First-principles data

formula	space group	case	functional	remark	log₁₀ cv for 50% B trapping at 100 °C (cv in vacancies per host atom)	log₁₀ cv for 50% B trapping at 400 °C (cv in vacancies per host atom)	log₁₀ cv for 50% B trapping at 800 °C (cv in vacancies per host atom)
ScAl	Pm-3m	B trapped at a vacancy of Al	r2SCAN+rVV10 on rescaled r2SCAN geometries	not checked against measurements	-11.7	-6.9	-4.7